DFT results

- Cu₂MgCa₃ [P4/mmm]: PET-OMat-S (machine-learned potential) (remark: without LO-TO splitting) highest Γ-point phonon frequency 197 1/cm